Calculated properties

Crystal	Symmetry	Case	Theory	Result
aluminum trichloride	#167	-	PBE	elastic modulus C$_{33}$ 98.50 GPa; elastic modulus C$_{44}$ 37.88 GPa
calcite calcium carbonate	-	biaxial ε$_{∥}$ = +0.8%, (0001) plane	r2SCAN	lattice strain Δd/d$_{0}$ of the (0001) planes -1.103 %